Simulation summary

| crystal | space group | method | result |
|---|---|---|---|
| rock-salt gallium(II) telluride | - | r²SCAN | Ga–Te nearest-neighbor distance 2.93 Å |
| Ag$_2$NiO$_4$Rh | P2/m | r²SCAN | Ni–O nearest-neighbor distance 1.98 Å; Rh–O nearest-neighbor distance 2.01 Å; Ag–O nearest-neighbor distance 2.07 Å |
| CaO$_{11}$Ti$_5$ | Pnma | r²SCAN | Ti–O nearest-neighbor distance 1.79 Å; Ca–O nearest-neighbor distance 2.36 Å |
| CuF$_3$ (copper trifluoride) | C2/m | r2SCAN+rVV10 | Cu–F nearest-neighbor distance 1.89 Å |
| N$_5$Ti$_8$ | P$\bar{4}$m2 | r²SCAN | Ti–N nearest-neighbor distance 2.00 Å |
| As$_7$Ga$_8$P | F$\bar{4}$3m | r²SCAN | Ga–P nearest-neighbor distance 2.40 Å; Ga–As nearest-neighbor distance 2.44 Å |
| Ba$_8$Bi$_4$O$_{17}$ | P1 | r²SCAN | Bi–O nearest-neighbor distance 2.05 Å; Ba–O nearest-neighbor distance 2.48 Å |
| Ti2Se3S | P-3m1 | r2SCAN+rVV10 | Ti–S nearest-neighbor distance 2.43 Å; Ti–Se nearest-neighbor distance 2.54 Å |
| F$_2$NP | Cmc2$_1$ | r2SCAN+rVV10 | P–F nearest-neighbor distance 1.54 Å; P–N nearest-neighbor distance 1.55 Å |
| NbAs$_2$ (niobium diarsenide) | C2/m | r²SCAN | distance between nearest arsenic atoms 2.45 Å; Nb–As nearest-neighbor distance 2.67 Å |
| Gd$_4$Hf$_3$O$_{12}$ | P$\bar{1}$ | r²SCAN | Hf–O nearest-neighbor distance 2.05 Å; Gd–O nearest-neighbor distance 2.24 Å |
| Ba$_4$NP | P2/m | r2SCAN+rVV10 | Ba–N nearest-neighbor distance 2.77 Å; Ba–P nearest-neighbor distance 3.09 Å |
| L21 Cu$_2$InSc | - | r²SCAN | Cu–In nearest-neighbor distance 2.75 Å; Sc–Cu nearest-neighbor distance 2.75 Å |
| BrCuTe$_2$ | P2$_1$/c | r2SCAN+rVV10 | Cu–Br nearest-neighbor distance 2.46 Å; Cu–Te nearest-neighbor distance 2.52 Å |
| YMn7O12 | Im-3 | r2SCAN+U | Mn–O nearest-neighbor distance 1.94 Å; Y–O nearest-neighbor distance 2.61 Å |
| β-magnesium molybdate | C2/m | r²SCAN | Mo–O nearest-neighbor distance 1.74 Å; Mg–O nearest-neighbor distance 2.03 Å |
| Li$_3$VO$_4$·8H$_2$O | P1 | r2SCAN+rVV10 | O–H nearest-neighbor distance 0.99 Å; V–O nearest-neighbor distance 1.71 Å; Li–O nearest-neighbor distance 1.92 Å |
| Ge$_2$Se$_5$Sr$_2$ | P2$_1$/c | r2SCAN+rVV10 | Ge–Se nearest-neighbor distance 2.32 Å; Sr–Se nearest-neighbor distance 3.07 Å |
| SbSe$_4$Ti | C2/m | r2SCAN+rVV10 | Ti–Se nearest-neighbor distance 2.57 Å; Sb–Se nearest-neighbor distance 2.72 Å |
| HI$_2$Lu | P6$_3$/mmc | r2SCAN+rVV10 | Lu–H nearest-neighbor distance 2.25 Å; Lu–I nearest-neighbor distance 3.06 Å |
| Bi$_3$LaMn$_4$O$_{12}$ | Pm | r²SCAN | Mn–O nearest-neighbor distance 1.98 Å; Bi–O nearest-neighbor distance 2.31 Å; La–O nearest-neighbor distance 2.43 Å |
| α-ferrous sulphate | - | r2SCAN+U | S–O nearest-neighbor distance 1.46 Å; Fe–O nearest-neighbor distance 2.04 Å |
| SSe$_4$Zn$_5$ | R3m | r²SCAN | Zn–S nearest-neighbor distance 2.33 Å; Zn–Se nearest-neighbor distance 2.44 Å |
| C$_2$N$_3$Sc$_8$ | C2/m | r²SCAN | Sc–C nearest-neighbor distance 2.20 Å; Sc–N nearest-neighbor distance 2.22 Å |